Simulation summary

According to PBEsol, rhombohedral lutetium oxyfluoride in R-3m has a volume of 12.3 Å³ per atom.
At the SevenNet-0+D3(BJ) (machine-learned potential) level, monoclinic Cu3YLa2O6 in C2/m shows a shear modulus (Hill average) of 22.04 GPa, a Young's modulus (Hill average) of 61.87 GPa, a highest zone-centre vibration of the computed cell of 690.5 cm⁻¹, an energy of mixing from LaCuO2 and YCuO2 in the R-3m structure of 8.307 meV/atom, a Poisson's ratio (Hill average) of 0.403 and a longitudinal speed of sound in a polycrystal of 5.067 km/s.
At the AM05 level, rhombohedral MnW3Hf2 in R-3m (remark: without LO-TO splitting) shows a top optical phonon of 311 cm⁻¹.
At the LDA level, InSbSe3 in Cmc21 (+1.5% uniaxial strain along [100]) shows an energy relative to the unstrained cell of 1.240 meV/atom and a uniaxial stress, positive in tension of 1.029 GPa.
According to rMGGAC, tetragonal La2SrS2F4 in I4/mmm (ε_biax = +0.5% in the (001) plane) has a theoretical smallest direct gap of 2.474 eV.
According to PBEsol, CaCuGe in P-6m2 has an energy of formation of -0.47 eV per atom.
At the r2SCAN+D3(BJ) level, trigonal Zr3S4Te2 in P3m1 (under biaxial strain of -3% in the (0001) plane, other dimensions fixed) shows a theoretical band gap of 0.00 eV.
At the HSE06+D3(BJ) level, BiN2F5 in Immm shows a theoretical band gap of 4.68 eV.
According to PET-MAD-S 1.6 (machine-learned potential), orthorhombic Pt2Nb in Immm has an energy of formation of -0.77 eV per atom.
According to HSE06, tetragonal In3P2As in I-4m2 has a theoretical band gap of 1.02 eV.
According to r2SCAN, hexagonal InCuY in P-62m has a lattice constant a of 7.428 Å, a lattice constant c of 3.944 Å, a density of 7.066 g/cm³, a mean distance to the nearest neighbour of 2.834 Å and a mean distance from Cu to its 9 nearest neighbours of 2.899 Å.
At the DD-RSH-CAM level, tetragonal Mg2RbCsSb2 in P4mm shows a theoretical band gap of 1.58 eV.
At the PBEsol level, KSeO2Br in P21/m shows a volume of 24.0 Å³ per atom.
According to Stillinger-Weber (force field), HgZn3SeTe2S in Pm has a bulk modulus of 72 GPa.
At the PBEsol level, BiCuOS in P4/nmm shows a lowest optical phonon at the zone centre (negative if imaginary) of 52.86 cm⁻¹.
According to optB86b-vdW, orthorhombic LiNa5TePo2 in Imm2 (remark: doubtful) has a hole mass (harmonic mean over directions) of 0.566 m_e.